Calculated properties

Within PBEsol, CaCu5-type YCu₅ (space group P6/mmm, No. 191) (-1% isotropic strain within the (0001) plane) (remark: doubtful: the average over energy may be far from the value at the Fermi level itself, and can even change the other way) is found to have an electronic density of states near the Fermi level (within about 0.2 eV) of 0.534 states/eV per atom.
B2 LiAg (uniaxial [110] strain of +2%) was studied in PBEsol, where its electronic density of states near the Fermi level (within about 0.2 eV) equals 0.296 states/eV per atom, its strain energy per atom equals 1.020 meV atom⁻¹ and its stress along the uniaxial loading direction (positive for tension) equals 0.946 GPa.